Within HSE06, a neutral S vacancy (next to 1 Co and 3 Ni) in FeCoNi4S8 (space group I-4m2) (28-atom cell) is found to have a density of states within about 0.4 eV of the Fermi level of 0.358 states/eV per atom.
AgBaGaMg2 (space group I4mm) was studied in PBEsol (remark: without LO-TO splitting), where its highest zone-center phonon equals 225 cm-1.
Within r2SCAN, a neutral Cu vacancy defect (Vac_Cu) (next to 10 Cu and 2 Mo) in Cu5Mo (space group R-3c) (36-site supercell, μ_Cu at the Cu-rich limit) is found to have a formation energy of 1.0 eV.
The (110) surface of V4W3Cr (space group P4/mmm) (6.4 Å film) was studied in PBEsol, where its surface energy equals 3.3 J/m2.